| formula | system | functional | remark | lattice thermal conductivity at 300 K with defect scattering from the mass difference only [W/(m·K)] |
|---|---|---|---|---|
| AlN | substitutional hafnium on the aluminum site, direction-averaged, q = +1, n_def = 1e20 cm⁻³, carrier-phonon scattering not included | r2SCAN + T-matrix and Boltzmann transport | this method missed its lab check on dopants that give free carriers | 123 |